Computed values

r2SCAN+rVV10 with HSE06 band edges predicts that rhombohedral Ba3Nb2O8(01-12) on top of cubic Si(100), coincidence cell 2 has an Ev(Ba3Nb2O8) - Ev(Si) of -2.84 eV and an Ec(Ba3Nb2O8) - Ec(Si) of 2.24 eV.
r2SCAN+rVV10 with HSE06 band edges predicts that cubic RbCaF3(110) on top of trigonal B2O3(01-11), coincidence cell 3 has an Ev(RbCaF3) - Ev(B2O3) of -1.77 eV and an Ec(RbCaF3) - Ec(B2O3) of -1.57 eV.